DFT results

Crystal	Symmetry	Method	Result
Se2S	P2_1	r²SCAN+rVV10 and r²SCAN	elastic constant (C44) 8.5 GPa; elastic constant (C55) 8.9 GPa; elastic constant (C66) 4.2 GPa; elastic constant (C15) -0.3 GPa; elastic constant (C25) 1.3 GPa; elastic constant (C35) 2.5 GPa
Ag2BaGeS4	I222	DFT-r2SCAN	elastic constant (C11) 104 GPa; elastic constant (C12) 42.7 GPa; elastic constant (C13) 34.0 GPa; elastic constant (C22) 49.9 GPa; elastic constant (C23) 25.4 GPa; elastic constant (C33) 54.7 GPa
In2ZnTe4	I-42m	r²SCAN+rVV10 and r²SCAN	elastic constant (C11) 46.1 GPa; elastic constant (C12) 25.0 GPa; elastic constant (C13) 25.5 GPa; elastic constant (C33) 47.1 GPa; elastic constant (C44) 24.4 GPa; elastic constant (C66) 24.7 GPa
SnGa4S7	Pc	DFT-r2SCAN	elastic constant (C46) 0.2 GPa